Calculated properties

Cd1 P1 Sb1 in C2 by r2SCAN+rVV10 → bulk modulus 42 GPa
Ca1 Mg1 Pd6 in P4/mmm by r²SCAN → theoretical band gap 0.00 eV
Ag4 Ba1 Zn4 in I4/m by r²SCAN → electrons per atom (filled shells, Ba 5p) 6.0, band centre from the Fermi level (filled shells, Ba 5p) -14.37 eV, electrons per atom (filled shells, Ag 4d) 9.9, band centre from the Fermi level (filled shells, Ag 4d) -5.09 eV, electrons per atom (filled shells, Zn 3d) 10, band centre from the Fermi level (filled shells, Zn 3d) -7.54 eV
Cd7 Th6 in Pbam by r²SCAN → mean Bader charge (Th) 0.69 e, mean Bader charge (Cd) -0.59 e
Ba2 Cr1 Hg1 O6 in P-1 by r²SCAN → mean Bader basin volume (Ba) 25.0 Å³, mean Bader basin volume (Hg) 26.6 Å³, mean Bader basin volume (Cr) 7.3 Å³, mean Bader basin volume (O) 16.6 Å³
Ag5In2 in Cccm by r²SCAN → mean Bader basin volume (Ag) 18.7 Å³, mean Bader basin volume (In) 20.3 Å³
ordered TiMnCoGe0.5Si0.5 in P-4m2 by r²SCAN → shear modulus 144 GPa, Young's modulus 357 GPa, Poisson ratio 0.24, density 7.52 g/cm³, hydrostatic bulk modulus 230 GPa, universal anisotropy index 0.00
Fe1 Ni3 Pt4 in I4/mmm by r²SCAN → unscreened plasma energy of free electrons 6.11 eV, least unscreened plasma energy over polarisations 5.53 eV, plasmonic quality −ε1/ε2 at 633 nm 0.35, sunlight absorbed by an opaque piece 30 %, daylight through a 10 nm film 15 %, width of hyperbolic range 0.00 eV
Cu2 Fe1 Rh1 in I-4m2 by r²SCAN → states at the Fermi level per eV per atom of its element (Fe 3d) 0.74, states at the Fermi level per eV per atom of its element (Rh 4d) 0.49, states at the Fermi level per eV per atom of its element (Cu 3d) 0.12
IrSb2 in P21/c by r²SCAN → energy above hull 0.0 meV/atom, cohesive energy 4.51 eV/atom, density 10.78 g/cm³, formation energy with spin-orbit coupling -0.420 eV/atom; vs experiment: density 10.98 g/cm³ (300 K)
Ir3Ge2 in Cmcm by r²SCAN → reflectance (450 nm) 50 %, reflectance (550 nm) 49 %, reflectance (633 nm) 50 %, reflectance (650 nm) 51 %
Ag5 Mg6 Sn1 in Immm by r²SCAN → width of hyperbolic range 0.00 eV, mean interband ε2 from 800 to 2500 nm 53
Ge2 Ni4 Y1 in P42/mnm by r²SCAN → volume 13.9 Å³/atom
Ti4Ge3Si in P21/m by r²SCAN → states at the Fermi level per eV per atom of its element (Ti 3d) 0.39, states at the Fermi level per eV per atom of its element (Ge 4s) 0.003, states at the Fermi level per eV per atom of its element (Ge 4p) 0.037, states at the Fermi level per eV per atom of its element (Si 3p) 0.036
Be2 H8 La1 Li1 in P-3 by r2SCAN shifted to the HSE06 gap → onset of direct absorption at 1 per μm 4.36 eV, theoretical onset above band gap 0.08 eV, onset of direct absorption at 10 per μm 4.57 eV, direct absorption at 589 nm 0.00 per μm, efficiency of an ideal solar cell 0.5 μm thick by direct absorption 0.0 %
Cr2 Ni1 Rh2 in C2/m by r²SCAN → energy of formation -0.03 eV/atom